DFT results

With PBEsol, we obtain for a germanium substitutional on aluminum (Ge_Al) (13-fold site) in Al4CuCo3 (P4/mmm) (1 in every 16 substituted) a substitution energy E_sub of 1.0 eV.
With HSE06, we obtain for the (11-20) surface of ordered Cd0.2Hg0.4Zn0.4S (R3m) (4.0 Å thick film) a mean nearest-neighbour (NN) spacing of 2.353 Å, a separation of the film's two opposite outermost atomic planes of 2.599 Å and a shortest interatomic distance of 2.254 Å.
Calculations on a two-dimensional structure of dehydroxylated pyrophyllite (Al2Si4O11) (1L nanosheet) with r²SCAN+rVV10 yield an ionization energy of 7.3 eV.
Calculations on ErH3O3 (P6_3/m) with r2SCAN (remark: not the ground state) yield a largest local magnetic moment (spin contribution) of 2.964 Bohr magnetons.
Calculations on an indium substitutional on zinc (In_Zn) in ZnBa2NAs (P2_1/m) (1 in every 8 substituted) with SevenNet-0 (machine-learned potential) yield a substitution energy E_sub of 0.5 eV.
Calculations on BiScO3 (P2_1/c) with HISS yield a calculated VBM–CBM gap of 4.5 eV.
With TM, we obtain for Hf substituting for Gd in Gd2SnS5 (Pbam) (1 in 8) (remark: doubtful) a net spin magnetization integrated over the cell of 48.99 Bohr magnetons and a largest local magnetic moment (spin contribution) of 6.751 Bohr magnetons.
With HSE12, we obtain for Sb substituting for Mg in MgVO3 (Cmcm) (25% Sb) (remark: doubtful) a calculated largest Eg near the Fermi energy of 3.551 eV.